First-principles data

PBEsol on HSE06 geometries run on monoclinic HfO2, defect pair of Zr at the Hf position and F at the O position, charge 0, spin 1/2, on the O site with 3 Hf at a mean 2.08 Å, about C1 symmetry, nucleus: Hf with 7 O at 2.05 to 2.28 Å, 3.57 Å from the atom with the most spin finished: ∫(ρ↑ − ρ↓) dV over the atom's Voronoi cell = 0.019 electrons
RPBE//r2SCAN+rVV10 run on α-cristobalite SiO2(101) at a hydroxyl coverage of 4.9 nm⁻² (one OH per silanol Si), reaction O-BF2* + H2O → O-BF(OH)* + HF (co-reactant's ligand exchange; following O-H* + BF3 → O-BF2* + HF; the grafted B is bonded to one O of the surface), 1.63 nm² cell (remark: not checked against measurements) finished: adsorption energy prior to reaction (negative values indicate binding) = -0.41 eV, reaction energy from separated reactants to separated products = 0.07 eV, reaction energy at the best site found, after byproduct desorption and relative to the separated reactants = 0.04 eV, ΔE (separated reactants → adsorbed products, before desorption) = -0.13 eV, desorption energy E_des of the gaseous product = 0.20 eV